Calculated properties

compound & space group & system & functional & remark & result \\
\hline
La3Y2Sn3 & P63/mcm & neutral Y vacancy, 32-atom cell, from the pure elements & MACE-MPA-0 (machine-learned potential) & - & ΔE$_{f}$ 1.9 eV \\
GaMn$_{2}$W & Fm-3m, no. 225 & - & PET-OMat-S (machine-learned potential) & - & mean atomic volume 13 A^3/atom \\
O$_{4}$SbSc & I4$_{1}$md, no. 109 & neutral vacant Sc site, simulation box of 24 atoms & HSE06 & doubtful & calculated largest energy gap near the Fermi level 1.303 eV \\
Mg$_{14}$SnY & P-6m2, no. 187 & - & AM05 & - & density of states within about 0.4 eV of the Fermi energy 0.523 states/eV per atom \\
CdF$_{6}$Hf(001) & Fm-3m, no. 225 & 4.2 Å thick & HSE06+BSE & - & binding energy E$_{bind}$ of the lowest momentum-direct exciton 2.621 eV; E$_{opt}$ (first bright exciton) 4.253 eV \\
Al$_{8}$Ca$_{3}$Y & P3m1, no. 156 & neutral vacant Ca site (next to 12 Al, 3 Ca and 1 Y), simulation box of 36 atoms & PBEsol & - & density of states within about 0.4 eV of the Fermi energy 0.527 states/eV per atom \\
GaMg$_{3}$Zn$_{8}$ & Cm, no. 8 & neutral vacant Zn site (site 2 of 4), simulation box of 36 atoms & PBEsol & doubtful: the result may have an error that comes from the set-up or the analysis & mean radial shift ⟨Δr⟩ of the defect's first neighbours (negative if inward) -0.130 angstrom \\
Cu$_{2}$Ga$_{2}$MgSr & C2/m, no. 12 & Zn replacing Mg, 1 in every 4 substituted & HSE06 & doubtful: it includes the strain energy of another functional's geometry & substitutional energy 0.4 eV \\
Fr4ZnP2 & R-3m & neutral Fr vacancy (6-fold site), 28-atom cell, from the pure elements & PET-MAD-S 1.6 (machine-learned potential) & - & ΔE$_{f}$ 0.5 eV \\
BiCa$_{2}$MnO$_{6}$ & C2/m, no. 12 & - & r²SCAN & - & average distance between Ca and its 5 nearest neighbours 2.402 angstrom \\
CsF$_{6}$HgLi & P312, no. 149 & - & PBEsol & without LO-TO splitting & highest phonon wavenumber at q = 0 (without LO–TO splitting) 450 1/cm \\
wolframite InTaO4 & P2/c & (001) surface, 7.8 Å film & HSEsol & - & calculated lowest direct band-gap energy E$_{dir}$ 4.224 eV \\
F$_{6}$Na$_{2}$Ti & P-31m, no. 162 & neutral interstitial Na, relative to the pure elements, supercell of 27 atoms & SevenNet-l3i5 (machine-learned potential) & - & ΔE$_{f}$ -1.2 eV \\
CdZnSSe & P3m1 & Cl substituting for S (next to 4 Cd), 25% Cl & PBEsol & doubtful & cell spin magnetic moment 0.183 μB; maximum spin magnetic moment on a single atom 0.044 μB \\
CaAgGa4 & C2/m & (110) surface, 5.1 Å film & PET-OMAD-S (machine-learned potential) & - & surface energy γ 0.7 J m-2 \\
O$_{8}$Ti$_{2}$VW(100) & Cmmm, no. 65 & 9.8 Å thick & r2SCAN+D3(BJ) & not the ground state & ionization potential (IP) 5.2 eV \\